{"formula": "SrCaLaBiO6", "sg": "Pc", "xc": "HSE06", "volume [Å³/atom]": 14.8}
{"formula": "Ge2 La1 Mg1", "sg": "I41/amd, No. 141", "xc": "r²SCAN", "volume [Å³/atom]": 22.9}